Computed values

the iridium silicide IrSi (Pnma) (MnP-type structure, axes b < a < c, in shear on (001) along [010], other stresses relaxed) was studied in r²SCAN (remark: this method missed its lab check), where its theoretical shear strength at the first true-stress peak equals 14.8 GPa and its theoretical strength as a fraction of the shear modulus (τth/μ) equals 0.112. Within ωB97M-V/SMD//B3LYP-D4, Ti–O bond cleavage in Ti(OH)3-OTi(OH)3 (a cluster model of TiO2) by OH⁻ in aqueous solution (4 further explicit waters, etchant at 1 mol/L, hydrolysis) (remark: this method missed its lab check; the metal has fewer neighbors than in many solids, so may react far more easily than its film; the metal may hold too few waters; ωB97M-V's barriers on metals are below measured ones; forms with a further bridge, which can be much lower, were left out) is found to have a contribution of the gas-phase electronic energy to Δ‡G at T = 25 °C of 64.5 kJ mol⁻¹, an implicit-solvent correction to the activation free energy at 25 °C of -21.5 kJ mol⁻¹, a zero-point energy contribution to the Gibbs free energy of activation at 25 °C of -6.3 kJ mol⁻¹, a finite-temperature enthalpy correction to the Gibbs free energy barrier (without ZPVE) at 25 °C of -1.0 kJ mol⁻¹ and a −TΔ‡S (25 °C) of 1.9 kJ mol⁻¹. Within PBEsol on rescaled r²SCAN geometries, the V_Mo–O complex in molybdenum carbide Mo2C (Pbcn) (O next to 5 Mo and 2 C, including the vacancy's formation, O taken from O2 gas, removed Mo referred to the pure element) (remark: not checked against measurements; a lower form may have been missed) is found to have an energy of solution ΔE_sol (ZPE not included) of 1.29 eV and a dissolution energy with r2SCAN zero-point correction of 1.32 eV. Within r²SCAN, Zn substituting for Hf (Zn_Hf) in ordered Hf0.5Zr0.5O2 (Pc) (net spin 1 μB at charge -1 and 0 μB at charge -2) (remark: one charge is never the lowest (negative U); such energies were too low in their lab check) is found to have a vertical emission energy for recombination of a conduction band electron with the defect in charge state -1 of 3.04 eV. Within HSE06 on r²SCAN geometries, a Zn atom (bonded to 4 O; 3.85 Å from the defect) at interstitial H (charge -1; as H on metal; nearest metals Zn at 1.6 Å, In at 1.9 Å, Ga at 2.5 Å, Ga at 3.0 Å and Ga at 3.4 Å) in amorphous mixed oxide of indium, gallium and zinc in the atomic proportions 1:1:2 (remark: such values missed their lab check; a learned potential made the glass; usually not the lowest form at this charge; includes a lasting rearrangement of the glass) is found to have a QCC C_Q for Zn-67 of 21.9 MHz. Dissolved Cd in TaN (P-6m2) (rich limits set by the pure elements or spontaneous vacancies, ignoring other compounds) was studied in RPBE on r²SCAN geometries (remark: the same calculation in r2SCAN missed its lab check; a structure wasn't relaxed in its final electronic state), where its activation energy for Ta-vacancy-mediated diffusion at equilibrium under Ta-rich conditions, referenced to the most stable site equals 5.86 eV and its activation energy for Ta-vacancy-mediated diffusion at equilibrium under N-rich conditions, referenced to the most stable site equals 3.97 eV. a single chromium adatom at the B-type step edge, with its triangular microfacet, on hafnium (0001) was studied in PBEsol, where its adatom energy at the step bottom relative to the terrace equals -0.674 eV. Within optB88-vdW//rev-vdW-DF2, the dissociation step Mo(HBr)(NH)Br(ad) → Mo(NH)Br(ad) + HBr(ad) on β-Mo2N(001) with mixed Mo/N termination (remark: this method puts whole depositions too far uphill; the program warned about an electronic state) is found to have a reaction energy at infinite separation of the adsorbed species of -0.21 eV.